First-principles data

## CaPdF4 (I4/mcm), Sc substituting for Ca, 1 in 4
DFT (r2SCAN) results
net spin moment of the cell: 1 μB
largest spin moment on one atom: 0.243 μB

## Ga5AlP2As4 (P3m1), Ge substituting for P (site 2 of 2), 1 in 8
hybrid DFT (HSE06) results
remark: doubtful
net spin moment of the cell: 0.000 μB
largest spin moment on one atom: 0.000 μB

## rhombohedral CdK₄Cl₆ (R-3c, no. 167), neutral Cd antisite on the K site (Cd(K)) (8-fold site), supercell of 44 atoms
DFT-LDA results
net spin moment of the cell: 1 μB
largest spin moment on one atom: 0.552 μB

## rhombohedral Be₃Sr₃NaB₃O₉F₄ (R3m, no. 160), neutral vacant B site (Va(B)), supercell of 46 atoms
DFT (r2SCAN) results
remark: doubtful: the run may have ended in a false, metastable or unconverged electronic or spin state
net spin moment of the cell: 3 μB

## rhombohedral VTiHf₃N₅ (R3m, no. 160), neutral vacant Hf site (Va(Hf)) (site 2 of 3), supercell of 40 atoms
DFT (r2SCAN) results
remark: doubtful
net spin moment of the cell: 7.17 μB

## bromide of Millon's base (Hg₂NBr), Se at the Br position (Se(Br)) (6-fold site), 1 of 8 replaced
DFT (PBEsol) results
net spin moment of the cell: 1 μB
largest spin moment on one atom: 0.723 μB

## RbCo2Se2 (I4/mmm), Te substituting for Se, 1 in 10
HSE12 results
remark: doubtful: the cells may be in different spin or electronic states, so their differences needn't come from the stated change
net spin moment of the cell: 25 μB
largest spin moment on one atom: 2.428 μB

## perovskite KNiF3 (Pm-3m), neutral Ni vacancy, 40-atom cell
TPSS results
net spin moment of the cell: 0.001 μB
largest spin moment on one atom: 1.616 μB

## tetragonal CuRbCl₃ (I4/mmm, no. 139), neutral O at an interstitial site (Oᵢ), supercell of 30 atoms
DFT (PBEsol) results
remark: doubtful
net spin moment of the cell: 0.205 μB
largest spin moment on one atom: 0.057 μB

## tetragonal SiO₂ (I4₁/amd, no. 141), N at the O position (N(O)) (site 1 of 3), dopant: N, 6.25%
DFT (PBEsol) results
net spin moment of the cell: 1 μB
largest spin moment on one atom: 0.553 μB

## Nb2Cu3Al (P63/mmc), Hf substituting for Nb, 1 in 12
DFT (r2SCAN) results
remark: doubtful: two programs disagree under PBEsol
net spin moment of the cell: 11.05 μB

## rocksalt YN, Ag at the Y position (Ag(Y)), 1 of 16 replaced
DFT (r2SCAN) results
remark: doubtful
net spin moment of the cell: 0.074 μB
largest spin moment on one atom: 0.012 μB

## orthorhombic VNbO₅ (Pnma, no. 62), P at the O position (P(O)) (site 4 of 4), 1 of 20 replaced
PBEsol+U results
net spin moment of the cell: 1 μB
largest spin moment on one atom: 0.340 μB

## Sr3CoZnO6 (R-3c), Ga substituting for Zn, 1 in 4
hybrid DFT (HSE06) results
net spin moment of the cell: 3 μB
largest spin moment on one atom: 1.058 μB

## trigonal TiZr₂S₆ (P-3m1, no. 164), neutral vacant Zr site (Va(Zr)), supercell of 36 atoms
DFT-LDA results
remark: doubtful: the moment doesn't fit the electron count, so bands are partly filled on this k-mesh
net spin moment of the cell: 0.666 μB
largest spin moment on one atom: 0.145 μB

## trigonal PtK₂C₆N₆ (P-31m, no. 162), Ga at the C position (Ga(C)), 1 of 18 replaced
DFT (r2SCAN) results
net spin moment of the cell: 1 μB
largest spin moment on one atom: 0.611 μB

## monoclinic Cu₂ThBa₂S₅ (C2/m, no. 12), neutral S antisite on the Cu site (S(Cu)), supercell of 30 atoms
DFT (r2SCAN) results
net spin moment of the cell: 1 μB
largest spin moment on one atom: 0.160 μB

## trigonal Ga₂InTeSe₂ (P3m1, no. 156), P at the Te position (P(Te)) (site 2 of 2), 1 of 8 replaced
r2SCAN+D3(BJ) results
remark: doubtful: the moment doesn't fit the electron count, so bands are partly filled on this k-mesh
net spin moment of the cell: 0.565 μB
largest spin moment on one atom: 0.084 μB

## monoclinic PbCa₂SrTe₄ (P2/m, no. 10), neutral H at an interstitial site (Hᵢ), supercell of 32 atoms
DFT (r2SCAN) results
net spin moment of the cell: 1 μB
largest spin moment on one atom: 0.330 μB

## tetragonal ZnNaAsO₄ (I-4, no. 82), Sb at the Zn position (Sb(Zn)), 1 of 5 replaced
AK13 results
net spin moment of the cell: 1 μB
largest spin moment on one atom: 0.255 μB

## wurtzite GaN (P63mc), Re substituting for Ga, 2.78% Re
DFT (PBEsol) results
remark: doubtful
net spin moment of the cell: 0.111 μB
largest spin moment on one atom: 0.055 μB

## tolovkite (IrSbS) (P2₁3, no. 198), F at the S position (F(S)), 1 of 8 replaced
r2SCAN+D3(BJ)-ATM results
remark: doubtful: the moment doesn't fit the electron count, so bands are partly filled on this k-mesh
net spin moment of the cell: 0.557 μB
largest spin moment on one atom: 0.109 μB

## cubic Sr₃BaO₄ (Pm-3m, no. 221), As at the O position (As(O)) (next to 6 Sr), 1 of 16 replaced
DFT (r2SCAN) results
net spin moment of the cell: 1 μB

## tetragonal Pd₁₄FeNb (P4/mmm, no. 123), neutral vacant Pd site (Va(Pd)) (site 3 of 5), supercell of 32 atoms
DFT (PBEsol) results
remark: doubtful
net spin moment of the cell: 8.588 μB

## geikielite (TiMgO₃), Na at the Mg position (Na(Mg)), 1 of 8 replaced
DFT (PBEsol) results
net spin moment of the cell: 1 μB
largest spin moment on one atom: 0.091 μB

## tetragonal Zn₃Pd₂Ti (P4mm, no. 99), Al at the Zn position (Al(Zn)) (next to 5 Pd, 1 Ti and 8 Zn), 1 of 12 replaced
DFT (r2SCAN) results
remark: doubtful
net spin moment of the cell: 1.89 μB

## Sr2FePbO6 (P21/c), neutral Fe-on-Pb antisite, 40-atom cell
HISS results
remark: not the ground state
net spin moment of the cell: 20 μB
largest spin moment on one atom: 3.938 μB

## CuPN2 (I-42d), V substituting for Cu, 1 in 8
DFT (r2SCAN) results
net spin moment of the cell: 4 μB
largest spin moment on one atom: 2.542 μB

## alpha-TeO2 (P41212), Cr substituting for Te, 1 in 8
DFT (PBEsol) results
net spin moment of the cell: 2 μB

## rhombohedral GaZnScO₄ (R3m, no. 160), N at the O position (N(O)) (next to 3 Sc and 1 Zn), 1 of 16 replaced
DFT (r2SCAN) results
net spin moment of the cell: 1 μB
largest spin moment on one atom: 0.514 μB

## triclinic ReSi₅N₈ (P1, no. 1), two solute atoms far from each other
DFT (PBEsol) results
net spin moment of the cell: 2 μB
largest spin moment on one atom: 0.466 μB

## trigonal TiMgF₆ (P-31c, no. 163), Bi at the Ti position (Bi(Ti)), 1 of 6 replaced
DFT (PBEsol) results
net spin moment of the cell: 1 μB
largest spin moment on one atom: 0.243 μB